[r²SCAN+rVV10] amorphous SiO2 with a surface OH density of 4.1 nm⁻², band of the bend of OH bonded to Si (mixed with the antisymmetric Si-O stretch of OH bonded to Si; the 3rd highest in wavenumber of 3 such; one mode per cell) at the reacting site after the step (O)2Hf(NEtMe)2* + H2O → (O)2Hf(NEtMe)(OH)* + HNEtMe (earlier: Hf(NEtMe)4 binds at O-H and loses NEtMe as HNEtMe, then the grafted group loses NEtMe as HNEtMe to another O-H), slab model with a cell area of 1.5 nm² (remark: not checked against measurements; one small patch, and a learned potential made the glass; the product may have lower forms): surface-normal component of the infrared intensity per cell = 5.9 km/mol
[rev-vdW-DF2] GaN(10-10), with one NH2 on each top Ga and one H on each top N, band of the wag of NH2 bonded to Ga (2 modes per cell) at the reacting site before the step N-H* + SiMe3(NMe2) → N-SiMe3* + HNMe2, 1.0 nm² cell (remark: not checked against measurements): surface-normal component of the infrared intensity per cell = 10 km/mol
[GGA-PBEsol] GaAs(110) passivated with one OH group on every outermost Ga and one H atom on every outermost As, band of the O-H stretch of OH bonded to Ga (6 modes per cell), slab model with a cell area of 1.4 nm² (remark: not checked against measurements): surface-normal component of the infrared intensity per cell = 57 km/mol
[GGA-PBEsol] NH2/NH-terminated β-Si3N4(10-10) (4.5 NH2 nm⁻², 4.5 NH nm⁻²), band of the Si-N stretch of NH2 bonded to Si (2 modes per cell) at the reacting site after the step N-H* + HfCl4 → N-HfCl3* + HCl, slab model with a cell area of 1.3 nm² (remark: not checked against measurements; the product may have lower forms; rough, from few k-points): in-plane IR intensity per cell (x + y) = 12 km/mol